{"compound": "Pd6Sr2As3", "space_group": "P-62m, No. 189", "method": "DFT (r2SCAN)", "phonon energy at which the cumulative resistivity at 77 K reaches 50% of its total [meV]": 10}
{"compound": "Sn2Zn2ScY", "space_group": "P63/mmc, No. 194", "method": "PBEsol + spin-orbit coupling", "phonon energy at which the cumulative resistivity at 77 K reaches 50% of its total [meV]": 12}
{"compound": "Ga12NiDy4", "space_group": "Im-3m, No. 229", "method": "DFT (r2SCAN)", "phonon energy at which the cumulative resistivity at 77 K reaches 50% of its total [meV]": 12}
{"compound": "KCu2Se2", "space_group": "I4/mmm", "method": "DFT (r2SCAN)", "phonon energy at which the cumulative resistivity at 77 K reaches 50% of its total [meV]": 7.8}
{"compound": "Zr3NiRhPdAl3", "space_group": "P-6", "method": "DFT (r2SCAN)", "phonon energy at which the cumulative resistivity at 77 K reaches 50% of its total [meV]": 10}
{"compound": "γ-Zn8Cu5", "method": "DFT (r2SCAN)", "phonon energy at which the cumulative resistivity at 77 K reaches 50% of its total [meV]": 11}
{"compound": "DyCuGe", "space_group": "P63mc", "method": "DFT (r2SCAN)", "phonon energy at which the cumulative resistivity at 77 K reaches 50% of its total [meV]": 14}
{"compound": "Pd3Sr2P3", "space_group": "Immm, No. 71", "method": "DFT (r2SCAN)", "phonon energy at which the cumulative resistivity at 77 K reaches 50% of its total [meV]": 9.4}